Calculated properties

ScPrTeO6 in P-31c
functional: r2SCAN
formation energy: -2.67 eV/atom

PtTiZr2 in P4/mmm
functional: r2SCAN
permittivity at 633 nm (ε1): -9.0
permittivity at 633 nm (ε2): 23

Ta2ZnO6 in Pbcn
functional: r2SCAN
hole mass (along a): 1.2 m_e
hole mass (along c): 4.2 m_e
hole mass (along b): 5.6 m_e

FeTaB2 in Pnma
functional: r2SCAN
elastic constant (C11): 489 GPa
elastic constant (C12): 151 GPa
elastic constant (C13): 128 GPa
elastic constant (C22): 560 GPa
elastic constant (C23): 168 GPa
elastic constant (C33): 541 GPa

ordered Hf0.5Ti0.5W2 in F-43m
functional: r2SCAN
mean Bader charge (Hf): 1.54 e
mean Bader charge (Ti): 1.42 e
mean Bader charge (W): -0.74 e

Pt2IrLa3 in C2/m
functional: r2SCAN
reflectance (450 nm): 39 %
reflectance (550 nm): 35 %
reflectance (633 nm): 35 %
reflectance (650 nm): 37 %

Ca2FeIrO6 in C2/m
functional: r2SCAN+U
sizes of spin moments (with spin-orbit coupling, Fe): 3.95 μB
sizes of spin moments (with spin-orbit coupling, Ir): 0.81 μB
sizes of spin moments (with spin-orbit coupling, O): 0.21 μB
net spin moment (with spin-orbit coupling): 6.74 μB per formula unit

GaSeI in Pca2_1
functional: r2SCAN+rVV10 shifted to the HSE06 gap
refractive index at 589 nm (along a): 2.43
refractive index at 589 nm (along b): 2.54
refractive index at 589 nm (along c): 2.54